First-principles data

We ran PBEsol on Cu3PtSr4 (space group Pmm2, no. 25) and found that its net magnetic moment μ is 0.00 Bohr magnetons per atom.
When Rh4La3Ge4 (space group Immm, no. 71) is calculated with r2SCAN, the net magnetic moment μ is 0.00 Bohr magnetons per atom.
When α-Zr2O9P2 (space group C2/m, no. 12) is calculated with r2SCAN, the net magnetic moment μ is 0.00 Bohr magnetons per atom.
When ZnCa6Li2 (space group Fmmm, no. 69) is calculated with r2SCAN, the net magnetic moment μ is 0.00 Bohr magnetons per atom.
We ran r2SCAN+rVV10 on FeAsS (space group P21/c, no. 14) and found that its net magnetic moment μ is 0.00 Bohr magnetons per atom.
We ran HSE06+D3 on TaI2Cl2 (space group Immm) and found that its net magnetic moment μ is 0.00 Bohr magnetons per atom.
We ran r2SCAN on Al2PN (space group P-3m1, no. 164) and found that its net magnetic moment μ is 0.00 Bohr magnetons per atom.
When Mo2MgO4 (space group Fd-3m, no. 227) is calculated with r2SCANh, the net magnetic moment μ is 0.00 Bohr magnetons per atom.